La (Im-3m): calculated and measured properties

Density
- calculated, r2SCAN: 6.014 g/cm³
- calculated, PBE: 6.08 g/cm³
- calculated, PBEsol: 6.603 g/cm³
- calculated, r2SCAN+rVV10: 6.16 g/cm³
- experiment: 5.98 g/cm³ (γ)
- experiment: 5970 kg/m³, or 5.97 g/cm³ (γ, bcc, high-temperature phase, stable above 868 C)

Band gap
- calculated, LAK: 0.00 eV
- calculated, WC: 0.00 eV
- calculated, HSE06: 0.00 eV
- calculated, PBE: 0.00 eV
- calculated, PW91: 0.00 eV
- calculated, PBEsol+D3(BJ): 0.00 eV
- calculated, vdW-DF2: 0.00 eV
- calculated, LDA: 0.00 eV
- calculated, PBEsol: 0.00 eV
- calculated, rSCAN: 0.00 eV
- calculated, PBE+D3(BJ)+SOC: 0.00 eV
- calculated, r2SCAN+rVV10: 0.00 eV
- calculated, r2SCAN: 0.00 eV
- calculated, SCAN: 0.00 eV
- experiment: 0 eV (γ, metallic, no gap)

Lattice constant a
- calculated, r2SCAN: 4.249 Å
- calculated, PBE: 4.233 Å
- calculated, PBEsol: 4.113 Å
- experiment: 4.26 Å (γ, bcc, above 865 C)
- experiment: 4.265 Å (γ, bcc, W type, phase stable above 1141 K)
- experiment: 4.256 Å (γ, high-temperature phase, above 1134 K)